{"formula": "hexagonal tungsten trioxide", "sg": "P6/mmm, no. 191", "xc": "rSCAN", "remark": "doubtful: it includes the strain energy of another functional's geometry", "structural energy difference relative to the P4/nmm form [meV per atom]": 38.68}
{"formula": "iron selenide (FeSe)", "sg": "P63mc, no. 186", "xc": "LDA", "remark": "doubtful: it includes the strain energy of another functional's geometry", "structural energy difference relative to the P4/nmm form [meV per atom]": 356.5}
{"formula": "bismuth oxyfluoride (BiOF)", "sg": "Fddd, no. 70", "xc": "GGA-PBEsol", "structural energy difference relative to the P4/nmm form [meV per atom]": 23.82}
{"formula": "tungsten trisulfide (WS3)", "sg": "P4/ncc, no. 130", "xc": "rVV10", "remark": "doubtful: it includes the strain energy of another functional's geometry", "structural energy difference relative to the P4/nmm form [meV per atom]": -237.6}